Relaxed structures from a DFT study of gaseous PdF(hfac); name: fluoro(hexafluoroacetylacetonato)palladium

They can include metastable forms and fragments. An ion may have rearranged or come apart. Learned potentials proposed many of the starting structures.

The neutral form of PdF(hfac) (5 C, 7 F, 1 H, 2 O and 1 Pd atoms, singlet), relaxed in ωB97X-D3(BJ):
16
pbc="F F F"
Pd -1.204 -1.561 1.814
F -2.292 -1.36 3.32
F 0.14 2.991 -0.459
C -0.533 2.449 0.567
F -0.015 2.926 1.704
F -1.81 2.835 0.48
C -0.449 0.902 0.563
O -1.1 0.399 1.519
C 0.295 0.264 -0.436
C 0.426 -1.126 -0.511
C 1.265 -1.748 -1.65
F 0.492 -2.548 -2.396
F 2.26 -2.481 -1.133
F 1.801 -0.819 -2.452
O -0.068 -1.998 0.255
H 0.792 0.875 -1.185

The cation of PdF(hfac) (5 C, 7 F, 1 H, 2 O and 1 Pd atoms, charge +1, doublet), relaxed in ωB97X-D3(BJ):
16
pbc="F F F"
Pd -1.241 -1.62 1.927
F -2.344 -1.343 3.347
F -1.082 2.733 -0.829
C -0.664 2.472 0.414
F 0.562 2.977 0.579
F -1.495 2.979 1.296
C -0.562 0.925 0.567
O -1.191 0.388 1.478
C 0.287 0.238 -0.4
C 0.488 -1.203 -0.429
C 1.417 -1.751 -1.551
F 0.928 -1.345 -2.726
F 1.478 -3.065 -1.507
F 2.63 -1.221 -1.372
O -0.012 -2.007 0.36
H 0.8 0.843 -1.155

The anion of PdF(hfac) (5 C, 7 F, 1 H, 2 O and 1 Pd atoms, charge -1, doublet), relaxed in ωB97X-D3(BJ):
16
pbc="F F F"
Pd 1.128 -1.727 2.109
F 0.852 -2.635 3.879
F 1.31 0.921 -2.699
C 1.965 0.14 -1.812
F 2.328 -0.978 -2.471
F 3.096 0.794 -1.479
C 1.14 -0.209 -0.546
O 1.773 -0.94 0.244
C -0.154 0.324 -0.46
C -1.027 0.105 0.636
C -2.424 0.789 0.56
F -2.554 1.711 1.536
F -3.408 -0.113 0.724
F -2.665 1.424 -0.61
O -0.855 -0.547 1.67
H -0.507 0.941 -1.282
